Compound  Case  Theory  Remark  Electronic energy of the sixth intermediate relative to the separated reactants (adduct) [kJ/mol]  Electronic energy of the seventh transition state relative to the separated reactants (Si-N breaks) [kJ/mol]  E_elec(PC) rel. to isolated reactants [kJ/mol]
the aqueous cleavage of the Si-N bond of Si(NH2)F2-N(SiH3)2 (a cluster model of silicon nitride) by water (helped by NH3)  3 further explicit waters, etchant at 1 mol/L, associative path  ωB97M-V/SMD//B3LYP-D4  this method missed its lab check  -99.8  -94.2  -125.6